HSE06 hybrid DFT gives ZrNH (F-43m) a calculated Eg (direct) of 2.90 eV.
r2SCAN meta-GGA gives strontium peroxide (SrO2) (I4/m) an ion-clamped dielectric constant (r²SCAN) of 2.49.
the RPA on the spins' coupling (on r²SCAN+U's orbitals) predicts that FeO(OH)·H2O (P21/c) has a RPA ferromagnetic stabilization energy of -158 meV per magnetic atom.
r2SCAN meta-GGA gives CoPt4Be3 (I4/mmm) a G of 81.4 GPa and a modulus of elasticity of 217 GPa.
r2SCAN meta-GGA gives a LiBeGe14Bi(211) slab (F-43m) a γ_surf of 0.92 J m-2.
HSE06+D3 predicts that Hg2Ru2O7 (Fd-3m) has a calculated E_gap of 1.07 eV.
r2SCAN meta-GGA gives tin germanide (Sn6Ge) (P21) a net magnetization of 0.00 μB per atom.
r2SCAN meta-GGA gives potassium dysprosium fluoride (K3DyF6) (R3m) a density ρ of 3.11 g cm⁻³ and an energy relative to the most stable decomposition products of 190 meV atom⁻¹.
HSE06 hybrid DFT gives NaSbN2 (I-42d) a calculated E_gap of 2.53 eV.
r²SCAN+rVV10 gives MgAg4Bi2 (C2/m) a formation energy from the elements of -0.04 eV per atom.
r2SCAN meta-GGA predicts that intermetallic Cu8Bi (P-3) has a formation energy from the elements of 0.02 eV per atom.
r2SCAN meta-GGA predicts that lanthanum vanadium nitride (La6VN) (P4/nmm) has a formation energy from the elements of -0.37 eV per atom.
r2SCAN meta-GGA predicts that Al2SnSi2 (Pmm2) has a net magnetization of 0.00 μB per atom.
r2SCAN meta-GGA gives LaNb3Ga2B6 (C2/m) (no spin) a formation energy from the elements of -0.49 eV per atom.
HSE06+D3 gives Sr3Co2O5Br2 (Cmce) a calculated Eg (direct) of 3.08 eV, a density ρ of 5.39 g cm⁻³ and an energy relative to the most stable decomposition products of 4 meV atom⁻¹.
r²SCAN+rVV10 predicts that VSI (P21/m) has a formation energy from the elements of -0.98 eV per atom.